Simulation summary

Formula, Space group, Case, Functional, Result
tetragonal GaAu3Na4, No. 140, -, r²SCAN, density 7.17 g/cm³; energy above competing phases 15 meV/atom; cohesive energy 2.51 eV/atom; states at Fermi level 0.24 per eV per atom
tetragonal ZnNi3Ce2Si4, No. 115, (111) face, r²SCAN, surface energy 1.61 J/m2